Calculated properties

(100)-oriented cubic CsSnCl3 surface | r2SCAN+rVV10 | surface energy 0.2 J/m²
(401)-oriented monoclinic Fe8Co2Ga surface (space group C2/m, monoclinic) | DFT-r2SCAN | surface energy 2.4 J/m²
alacranite (As8S9) (space group P2/c), (011) surface | r2SCAN+rVV10 | surface energy 0.2 J/m²
(20-3)-oriented monoclinic Ni2Nb8O15 surface (space group C2/c, monoclinic) | DFT-r2SCAN (remark: may be polar) | surface energy 1.1 J/m²
(301)-oriented B27-TiB surface | DFT-r2SCAN | surface energy 3.3 J/m²
(210)-oriented orthorhombic YRuO3 surface (space group Pnma, orthorhombic) | DFT-r2SCAN | surface energy 1.6 J/m²
(10-11)-oriented hexagonal Ca(OH)Cl surface (space group P63mc, hexagonal) | r2SCAN+rVV10 (remark: perhaps lowered by a distortion) | surface energy 0.7 J/m²
(-211)-oriented triclinic Fe13Ge2 surface (space group P-1, triclinic) | DFT-PBEsol | surface energy 2.5 J/m²
(111)-oriented orthorhombic SrV2O5 surface (space group Pmmn, orthorhombic) | DFT-r2SCAN | surface energy 0.8 J/m²
(20-1)-oriented monoclinic CaSbO2Cl surface (space group P21/m, monoclinic) | r2SCAN+rVV10 | surface energy 0.5 J/m²
(10-1)-oriented monoclinic HgIn2Te2 surface (space group P21/m, monoclinic) | DFT-r2SCAN (remark: perhaps lowered by a distortion) | surface energy 0.2 J/m²
(001)-oriented monoclinic Sb3Se4 surface (space group C2/m, monoclinic) | r2SCAN+rVV10 | surface energy 0.1 J/m²
monoclinic Sb2(SO3)2(SO4) (space group C2/c, monoclinic), (100) surface plane | DFT-r2SCAN | surface energy 0.2 J/m²
(012)-oriented monoclinic BaAl4Se7 surface (space group Pc, monoclinic) | DFT-r2SCAN | surface energy 0.4 J/m²
(01-15)-oriented rhombohedral Ga2Hf5N3 surface (space group R-3m, rhombohedral) | DFT-r2SCAN | surface energy 1.7 J/m²
(001)-oriented tetragonal CaO2 surface (space group I4/mmm, tetragonal) | DFT-r2SCAN | surface energy 0.2 J/m²
(0001)-oriented rhombohedral V3MoO6 surface (space group R3, rhombohedral) | DFT-r2SCAN | surface energy 1.6 J/m²
Zr3Fe4Sn4 (space group Pnma), (111) surface | DFT-r2SCAN | surface energy 1.4 J/m²
C15 NaPt2 (space group Fd-3m), (211) surface | DFT-r2SCAN | surface energy 1.4 J/m²
Mo6ZnSi (space group Pm-3), (210) surface | DFT-r2SCAN | surface energy 3.0 J/m²
MnFe2Co3 (space group P4/mmm), (111) surface | DFT-r2SCAN | surface energy 2.9 J/m²
(11-20)-oriented rhombohedral Ca2Au17 surface (space group R-3m, rhombohedral) | DFT-r2SCAN | surface energy 0.8 J/m²
(121)-oriented tetragonal NaAu4F5 surface (space group I4/m, tetragonal) | r2SCAN+rVV10 (remark: perhaps lowered by a distortion) | surface energy 0.4 J/m²
(001)-oriented orthorhombic Ba10Cu5O17 surface (space group Immm, orthorhombic) | DFT-r2SCAN | surface energy 0.4 J/m²
(111)-oriented orthorhombic Mg5In3 surface (space group Fmmm, orthorhombic) | DFT-r2SCAN | surface energy 0.7 J/m²
monoclinic Bi2O2(SO4) (space group C2/c, monoclinic), (10-1) surface plane | r2SCAN+rVV10 | surface energy 0.6 J/m²
(10-1)-oriented monoclinic Ba3Si4P6 surface (space group P21/m, monoclinic) | DFT-r2SCAN | surface energy 0.6 J/m²
(111)-oriented Cu3Au-type MnNi3 surface | DFT-r2SCAN | surface energy 2.2 J/m²
WSi (space group P4/nmm), (103) surface | DFT-r2SCAN | surface energy 2.8 J/m²
TeCl (space group C2/m), (40-1) surface | r2SCAN+rVV10 | surface energy 0.2 J/m²
(001)-oriented tetragonal Ag2MgGeS4 surface (space group P-42m, tetragonal) | DFT-r2SCAN (remark: may be polar) | surface energy 1.1 J/m²
(100)-oriented triclinic C12H7O3F surface (space group P-1, triclinic) | r2SCAN+rVV10 | surface energy 0.1 J/m²